DFT results

SrMg2O3 [Immm, orthorhombic] by DFT-r2SCAN -> shear elastic modulus 76 GPa, Young's modulus 189 GPa
Nb3P2 [P4/m, tetragonal] by r2SCAN+rVV10 -> current spin polarisation (positive for majority spin) 0.00 %, √⟨v_F²⟩ 3.22 10⁵ m/s, smallest principal value of the plasma frequency tensor 2.52 eV, resistivity–mean free path product 22.1 10⁻¹⁶ Ω m², product of bulk resistivity and mean free path along the most favourable axis 21.6 10⁻¹⁶ Ω m², resistivity times electron mean free path along the axis where the product is largest 23.3 10⁻¹⁶ Ω m²
calcium nickel nitride [P4_2/mmc, tetragonal] by DFT-r2SCAN -> formation enthalpy -0.76 eV/atom
CaZnSn [P63mc] by DFT-r2SCAN -> D_calc 5.26 g/cc, energy relative to competing phases -56 meV/atom, cohesive energy 2.85 eV/atom, DOS(EF) 0.08 per eV per atom